Calculated properties

MACE-MPA-0 (machine-learned potential) predicts that PtPN (P2₁3, no. 198) has a transverse speed of sound in a polycrystal of 1.987 km/s and an elastic Debye temperature of 284.4 K.